formula	symmetry	system	functional	result
ordered Sn₀.₂₅Si₀.₇₅O₂	C2	-	DFT-PBEsol	bulk modulus 11 GPa
hafnium tantalum germanide (HfTa₂Ge₆)	C222	neutral vacant Ta site, supercell size: 36 atoms, reference: pure elements	PET-OMat-S (machine-learned potential)	formation energy 2.66 eV